Calculated properties

When ordered Cd₀.₄Zn₀.₆O in Imm2, No. 44 is calculated with DD-r²SCANH, the theoretical band gap is 1.87 eV. In the lab, Cd0.4Zn0.6O (alloy, wurtzite, P63mc) shows an optical gap of 2.95 eV (direct, electrodeposited polycrystalline film, optical transmission).
We ran DFT-HSE06 on Sc2InAlGa2N6 in Pm and found that its mean distance from Ga to its 6 nearest neighbours is 2.146 Å and its mean distance from Al to its 6 nearest neighbours is 2.108 Å.
When GeHfO₈Sn₂ in C2/m, No. 12 is calculated with PBE0, the theoretical smallest direct gap is 4.524 eV.
When AgTeTl in Cmcm, No. 63 is calculated with DFT-PBEsol (remark: doubtful: the gap is so narrow that the bands may be inverted), the mean electron effective mass is 0.07 m_e.
When cesium hexachloroniobate(V) in R3̄m, No. 166 is calculated with DFT-HSE06, the formation energy is -1.60 eV/atom.
When Ag₂GeTe₄Zn in I4̄2m, No. 121 is calculated with MACE-MPA-0 (machine-learned potential) (remark: without LO-TO splitting), the highest zone-center phonon frequency is 188 cm-1.
We ran PET-OMat-S+D3(BJ) (machine-learned potential) on Al₅As₆In in C222, No. 21 and found that its shear modulus (Hill average) is 37.14 GPa, its Young's modulus (Hill average) is 94.63 GPa, its Poisson's ratio (Hill average) is 0.274, its Vickers hardness (empirical estimate) is 5.608 GPa, its longitudinal speed of sound in a polycrystal is 5.396 km/s and its transverse speed of sound in a polycrystal is 3.011 km/s.
We ran HISS+SOC on La₂Zn in C2/c, No. 15 and found that its theoretical band gap is 0.00 eV.
When AgCo₂Sc in P4/mmm, No. 123 is calculated with DFT-PBEsol, the net magnetic moment is 0.43 μB/atom.
When Cu2InGaSe2S2 in Fmm2 is calculated with DFT-r2SCAN, the formation energy is -0.62 eV/atom.
When Al₂GaSb₃ in P3m1, No. 156 (external pressure of 2 GPa) is calculated with PET-OMAD-S (machine-learned potential), the mean lattice thermal conductivity at 300 K is 28.18 W/(m K), the lattice thermal conductivity across the c axis at 300 K is 28.83 W/(m K), the lattice thermal conductivity along the c axis at 300 K is 26.88 W/(m K) and the mean lattice thermal conductivity at 300 K with a single isotope of each element is 28.71 W/(m K).
When potassium auride in P6̄m2, No. 187 is calculated with DFT (LDA), the volume is 31.7 Å³/atom.
We ran DFT-r2SCAN on ordered Sc₀.₅Al₀.₅N in R3m, No. 160 (+2% equibiaxial strain in (0001)) (remark: without LO-TO splitting) and found that its highest zone-center phonon frequency is 692 cm-1.
We ran r²SCAN+D3(BJ)-ATM on AuCu in Pm-3m and found that its density of states within about 0.2 eV of the Fermi level is 0.272 states/eV per atom, its mean Fermi velocity is 13.10 10⁵ m/s and its energy relative to the I41/amd structure is -15.31 meV/atom.
We ran rSCAN on C₅Si₂TaW₂ in P3m1, No. 156 (remark: doubtful: it includes the strain energy of another functional's geometry) and found that its formation energy is 0.20 eV/atom.
We ran DFT-PBEsol on LaPdSi in P6₃/mmc, No. 194 and found that its bulk modulus is 99 GPa.
We ran rMGGAC on Cd₄Mg₂S₃Se₃ in Cm, No. 8 and found that its theoretical smallest direct gap is 1.712 eV.
When CoRhRu₂ in P2/m, No. 10 is calculated with DFT-HSE06, the mean Fermi velocity is 6.196 10⁵ m/s.
We ran PET-MAD-S 1.6 (machine-learned potential) on MoN₂Zn in P6₃mc, No. 186 (remark: without LO-TO splitting) and found that its highest zone-center phonon frequency is 842 cm-1.
When ordered ZrGe₀.₂₅Sn₀.₇₅ in P4̄3m, No. 215 is calculated with DFT-PBEsol (remark: without LO-TO splitting), the highest zone-center phonon frequency is 229 cm-1.
When C₂GeTi₄Zn in P6̄m2, No. 187 is calculated with DFT-PBEsol, the elastic constant C33 is 267.5 GPa, the elastic constant C44 is 81.80 GPa, the Poisson's ratio (Hill average) is 0.233, the longitudinal speed of sound in a polycrystal is 7.065 km/s, the transverse speed of sound in a polycrystal is 4.170 km/s and the elastic Debye temperature is 581.9 K.
We ran DFT-r2SCAN on wurtzite-kesterite copper zinc silicon sulfide and found that its shortest distance from Cu to its first shell of neighbours is 2.275 Å and its longest distance from Cu to its first shell of neighbours is 2.334 Å.
We ran DFT-PBEsol on AlB2-type zirconium diboride in P6/mmm, No. 191 and found that its electrons' mean free path at 300 K is 50.46 nm.
When copper gallium diselenide in P3m1, No. 156 is calculated with DFT-r2SCAN, the lowest optical phonon at the zone centre (negative if imaginary) is 47.03 cm⁻¹.